First-principles data

* Si, Au on a lattice site neighboring Sb on a lattice site, charge 0, spin 1, about C3v symmetry, nucleus: Sb with 3 Si at 2.52 to 2.53 Å and 1 Au at 2.62 Å, part of the defect, 2.62 Å from the atom with the most spin: DD-PBE0 on HSE06 geometries (remark: the ground state is unsure; rough, as it's sensitive to the k-mesh; the isotropic part lacks core polarization) ¹²¹Sb isotropic hyperfine parameter a -72.8 MHz, anisotropic HFCC A_dip(¹²¹Sb) (with A∥ = A_iso + 2A_dip) -2.06 MHz
* the reaction chd* → cyclo[CH2CHCHCHCHCH]* + H* on Mo(110) precovered with 1.7 PhEt per nm², 1.75 nm² cell, PhEt: ethylbenzene, chd: 1,3-cyclohexadiene: rev-vdW-DF2 (remark: this method missed its lab check on clean surfaces' barriers; the layer rearranges into a higher form than its reference, and a lower one may exist; the search may have missed a lower arrangement of the layer) activation energy from the adsorbed reactant 0.30 eV
* surface step AlH₂(CH₃O)* → AlH₂* + CH₃O* on Al-terminated ZrAl₃(110) with the D0₂₃ structure: rev-vdW-DF2 (remark: this method puts whole depositions too far uphill) reaction energy E_rxn, non-interacting separate adsorbates 0.25 eV
* polar Pca2₁ HfO₂ with cation-site fractions of 6.25% Mg and 12.5% Nb, stress-free, single Hf₂₆Nb₄Mg₂O₆₄ special quasirandom structure, lowest-barrier path found without constraints for polarization reversal in 32 formula units: GGA-PBEsol (remark: not checked against measurements) energy barrier to polarisation reversal, ΔEb 53.3 meV per formula unit
* GaN, Ga-site Sc neighboring a N interstitial, charge 0, spin 1/2, about C1 symmetry, nucleus: Ga with 4 N at 1.84 to 1.93 Å, 1.84 Å from the atom with the most spin: HSE e²qQ/h for ⁶⁹Ga 11.2 MHz, η_EFG 0.65, net unpaired spin inside the atomic Voronoi polyhedron 0.000 electrons, integrated s spin density inside the atomic PAW sphere -0.004 electrons, p-projected spin magnetization within the atom's PAW sphere -0.010 electrons, atomic d spin population ρd (PAW sphere) 0.008 electrons
* hydroxylated wurtzite ZnO(0001), OH_br density = 5.6 nm⁻² (br = bridging), reaction O-H* + InMe2(dmp) → O-InMe(dmp)* + CH4 (first ligand exchange; dmp = 3-dimethylaminopropyl), 1.08 nm² slab cell: rev-vdW-DF2//r2SCAN+rVV10 (remark: r2SCAN+rVV10 missed its lab check on barriers; the polar slab has an unscreened field) energy barrier measured from an intermediate 0.95 eV, TS energy vs. separated reactants -0.59 eV, reverse barrier from the adsorbed products 1.08 eV
* gaseous Fe(C4H6)(CO)3, name: (butadiene)tricarbonyliron: binary-encounter-Bethe (BEB) theory on G0W0 levels//ωB97X-D3(BJ) (remark: not checked against measurements) total electron ionization cross section at 10 eV 0.463 Å², total electron ionization cross section at 12 eV 1.25 Å², total electron ionization cross section at 15 eV 2.80 Å², total electron ionization cross section at 20 eV 7.01 Å², total electron ionization cross section at 30 eV 14.1 Å², total electron ionization cross section at 50 eV 20.7 Å²
* a-In-Zn-O (cation ratio In:Zn = 1:3), O atom (bonded to 1 In and 2 Zn; to 1 In and 3 Zn without the defect; 2.95 Å from the defect) at an O vacancy with one H 3.5 Å away (charge -1; as H on metal; the missing O was bonded to 1 In and 3 Zn; the metals nearest to the vacant site are Zn at 1.5 Å, Zn at 2.0 Å, Zn at 2.1 Å, In at 2.1 Å and In at 3.5 Å): LAK on r2SCAN geometries (remark: such values missed their lab check; a learned potential made the glass; it may ionize in a larger cell; metals trap two of the electrons, and in HSE06 such forms are almost never as stable as charge +1) C_Q(¹⁷O) -2.86 MHz
* a-SiO₂ surface at a coverage of 4.1 OH/nm², band of the bend of OH bonded to Si (one mode per cell) at the reacting site after the step O-H* + O-SiMe2(NMe2)* → (O)2SiMe2* + HNMe2 (earlier: SiMe2(NMe2)2 binds at O-H and loses NMe2 as HNMe2), lateral cell size 1.5 nm²: r2SCAN+rVV10 (remark: not checked against measurements; one small patch, and a learned potential made the glass; the product may have lower forms) absolute IR intensity A per cell (E-field perpendicular to the surface) 48 km/mol
* amorphous oxide with a metal composition of In:Ga:Zn = 1:4:1, O atom (neighbours Ga at 1.84 Å (which has 4 O), Zn at 2.03 Å (4 O), In at 2.07 Å (5 O)), pristine, quenched model 6, 1 eV broadening, energies calibrated against the measured ZnO peak: LAK with a full core hole on r2SCAN geometries (remark: not checked against measurements; a learned potential made the glass) peak absorption cross section at the oxygen K edge (1st peak out of 3) 0.95 Mb, O K-edge XAS intensity at the top of peak 2 of 3 (as a cross section) 0.81 Mb, O K-edge absorption cross section at the 3rd of 3 peaks 0.76 Mb
* substitutional B on the Si sublattice with added H, close to the interface of SiO₂ on Si(001) (model 2), 0.6 Å deep in a-SiO₂, measured from interface 1: HSE (remark: one site in one model) total spin magnetic moment (q = +1) 1 Bohr magnetons, largest Hirshfeld-projected spin on any one atom, an Si atom, charge state +1 0.50 Bohr magnetons
* second transition-state structure of NH₂O⁻-induced Si-C bond rupture in aqueous Si(OSiH₃)(OH)₂-CH₃ (low-k OSG cluster), 3 further explicit waters, etchant at 1 mol/L, associative path; at this point: Si-C breaks and H transfer: B3LYP-D4/C-PCM r(Si–C_leaving) 2.592 Å, magnitude of the imaginary frequency ν‡ 784 1/cm